First-principles data

compound; space group; functional; mean interband ε2 from 800 to 2500 nm
Tb3Ru2Ge3; Cmcm; DFT-r2SCAN; 26